Calculated properties

## bilayer of GaSe-type GaInSe2 (Se-Ga-In-Se from the bottom) midway between AbbA BaaB and AbbA CbbC stacking, atomic planes listed from the bottom, A/B/C for anions and a/b/c for cations
rev-vdW-DF2 results
remark: not checked against measurements; sensitive to the choice of valence shells
relative energy with respect to AbbA BaaB stacking: 13.73 meV per unit cell
spacing of the atomic planes bounding the van der Waals gap: 3.239 Å

## bilayer of GaSe-type Ga2SeTe (Se-Ga-Ga-Te from the bottom) in AbbA CbbC stacking, atomic planes listed from the bottom, A/B/C for anions and a/b/c for cations
DFT-LDA results
remark: not checked against measurements
relative energy with respect to AbbA BaaB stacking: -2.63 meV per unit cell
spacing of the atomic planes bounding the van der Waals gap: 3.131 Å
electrostatic potential offset between vacuum plateaus (top minus bottom): 556.4 mV
in-plane rigid-layer mode frequency: 15.0 1/cm
rigid-layer compressional mode frequency: 22.3 1/cm

## bilayer of GaSe-type Ga2SSe (S-Ga-Ga-Se from the bottom) in AbbA AccA stacking, atomic planes listed from the bottom, A/B/C for anions and a/b/c for cations
optB86b-vdW results
remark: not checked against measurements; sensitive to the choice of valence shells
relative energy with respect to AbbA BaaB stacking: 65.14 meV per unit cell
spacing of the atomic planes bounding the van der Waals gap: 3.789 Å

## bilayer of GaSe-type In2SSe (S-In-In-Se from the bottom) on GaSe-type In2SSe (Se-In-In-S from the bottom) with its upper layer shifted 1/6 of the cell's long diagonal from AbbA AccA stacking, sites lettered from the bottom, anions in capitals, AbbA BaaB is at 1/3
r2SCAN+rVV10 results
remark: not checked against measurements
relative energy with respect to AbbA BaaB stacking: 62.53 meV per unit cell
spacing of the atomic planes bounding the van der Waals gap: 3.436 Å